We ran DFT-PBEsol on PdSeS (space group #14) and found that its average distance d<sub>avg</sub> from Pd to the 4 nearest atoms is 2.379 Å.

When Pd<sub>3</sub>PtS<sub>4</sub> (space group #69) is calculated with DFT-r2SCAN, the average distance d<sub>avg</sub> from Pd to the 4 nearest atoms is 2.331 Å.